Calculated properties

Formula, Symmetry, Method, Remark, Result
CGe2Si7, R3m, GFN1-xTB (tight binding), -, calculated VBM–CBM gap 0.00 eV
YPdIn, F-43m, PET-MAD-S 1.6 (machine-learned potential), without LO-TO splitting, ω_max(Γ) 158 cm^-1
FeB-type HfSi, -, WC, -, calculated VBM–CBM gap 0.00 eV
Pb2ZrTiO6, P4/mmm, PBEsol, -, atomic volume 13.2 Å³ per atom